Calculated properties

formula  case  theory  remark  largest free energy barrier at 25 °C measured from the reactants or any preceding minimum [kJ mol⁻¹]
aqueous cleavage of the Si-O bond of SiF-O at a corner of the cage Si4O6, whose other corners bear H (a cluster model of SiO2) by HF  3 additional explicit water molecules, 1 M etchant, associative pathway, not the lowest path found  PBE0-D3(BJ)/SMD//B3LYP-D4  this method missed its lab check; rough, as a constrained structure stands in for a saddle  44.9